First-principles data

Task: estimate the r2SCAN ΔSCF on HSE06 geometries result for a Hf atom (bonded to 5 O at 1.96 to 2.32 Å and 1 Zr at 3.63 Å; 2.1 Å from the defect's centre; 0.9 Å into the amorphous Hf0.5Zr0.5O2 from the interface) at an O vacancy (charge 0; 2.7 Å into the amorphous Hf0.5Zr0.5O2 from the interface) in a stack of amorphous Hf0.5Zr0.5O2/amorphous SiO2 heterostructure (remark: atoms' shifts narrowly missed their lab check; one small model of the interface; the frozen core made Hf's shifts 21% too large in test molecules).
Answer: Hf 4f core-level shift relative to the same atom in the defect-free structure -0.79 eV

Task: estimate the r²SCAN result for an O atom (bonded to 2 In and 2 Zn; 2.96 Å from the defect) at an O vacancy (charge 0; the missing O was bonded to 3 In and 1 Zn; nearest metals In at 2.0 Å, In at 2.1 Å, Zn at 2.5 Å, In at 2.7 Å and Zn at 2.9 Å) in amorphous In-Ga-Zn oxide (In:Ga:Zn = 3:1:1) (remark: such values missed their lab check; a learned potential made the glass; it may ionize in a larger cell).
Answer: ¹⁷O QCC (C_Q) 3.08 MHz and asymmetry parameter of the nuclear quadrupole interaction 0.87

Task: estimate the rev-vdW-DF2//r2SCAN+rVV10 result for the etch step (*Si)2(*SiCl)SiCl + Cl(g) → (*Si)2SiCl2 + *SiCl• (Cl• breaking the Si-Si dimer bond; biaxially strained by -2%) on dimer-reconstructed Si(100)-(2×1) surface with each dimer atom capped by one Cl (surface unit cell of 1.14 nm²) (remark: r2SCAN+rVV10 missed its lab check on barriers; a barrierless path may exist; semilocal DFT tends to lower or remove radicals' barriers; the saddle may be that of another motion; without the halogen atom's spin-orbit coupling).
Answer: transition-state energy relative to the separated reactants -0.38 eV

Q: What does r²SCAN give for a Ga atom (bonded to 5 O; to 4 O without the defect; 2.60 Å from the defect) at interstitial H (charge -1; as a hydroxyl; nearest metals Ga at 2.4 Å, Ga at 2.5 Å, Ga at 2.6 Å, Ga at 2.6 Å and Ga at 2.9 Å) in a-GaZnO (Ga:Zn = 5:1) (remark: such values missed their lab check; a learned potential made the glass; metals trap two of the electrons; includes a lasting rearrangement of the glass)?
A: The quadrupole interaction constant C_Q of the ⁷¹Ga nucleus is 24.5 MHz and the asymmetry parameter of the nuclear quadrupole interaction is 0.79.

Task: estimate the PBEsol ΔSCF on r2SCAN+rVV10 geometries result for a surface N atom (bonded to 2 H, O and Hf; donating an H bond to F; 0.2 Å above the adsorbate-free surface's top heavy atom) beside reacted ClF3 (split into ClF (with no bond to the surface) and 2 × F (on Hf)) on aminated monoclinic HfO2(001), with 3.8 bridging NH2 and 3.8 bridging OH per nm² (coverage 0.95 per nm²) (remark: its lab check passed, but had no case like this; the surface is metastable, as it has a lower form; other products may be lower; less sure, as electrons probably drifted into a level that the hole pulls down).
Answer: N 1s core-level binding energy (CLBE, from the surface's pre-adsorption vacuum level, aligned to one measured peak) 405.66 eV

Q: What does TASK on r2SCAN geometries give for Si (Fd-3m) with Ti on 1.56% of the Si sites (7.7×10²⁰ cm⁻³) (periodic array of neutral dopants, at the undoped r2SCAN lattice, no spin-orbit coupling) (remark: not checked against measurements)?
A: The mean energy of the Ti d level in the valence band (above the valence band edge) is -0.65 eV, the bottom of the Ti d level in the valence band (above the valence band edge) is -1.07 eV, the top of the Ti d level in the valence band (above the valence band edge) is -0.36 eV, the filling of the Ti d level in the valence band is 100 % and the share on Ti of the Ti d level in the valence band is 30 %.

Task: estimate the RPBE//rev-vdW-DF2 result for the reaction SiH* → H* + Si* on Si-terminated Mo3Si(110) precovered with 8.9 C per nm² (1.35 nm² surface supercell) (remark: the surface itself rearranges; the layer rearranges into a higher form than its reference, and a lower one may exist; an adsorbed atom has sunk below the surface; an adsorbed state may be short-lived; the barrier may be far too high, as the path may not begin at the reactant's lowest pose; may include a further rebuilding of the surface).
Answer: reverse barrier referenced to the products adsorbed separately 1.13 eV

Task: estimate the optB88-vdW//rev-vdW-DF2 result for the surface reaction Ru(acac)2(CO)2* -> Ru(CH3C(O)CHC(CH2)O)(acac)(CO)2* + H* on the (0001) surface of Ru precovered with 5.0 CH3 per nm² (1.59 nm² cell, acac: acetylacetonate) (remark: the same calculation in rev-vdW-DF2 missed its lab check on clean surfaces' barriers; any barrier to entering the layer is left out).
Answer: saddle-point energy with respect to the gaseous reactant -1.63 eV